Computed values

tellurium disulfide [#5], under +4.5% shear between [001] and [010] by M05-2X → calculated E_gap 4.28 eV
S1 Se1 Te4 Zr3 [#156] by HSE03+SOC → calculated E_gap 0.00 eV
C1 Ge5 [#156] by HSE06 → calculated E_gap 0.00 eV
Ba1 Cu1 Pt1 [#187] by HSEsol+SOC → calculated E_gap 0.00 eV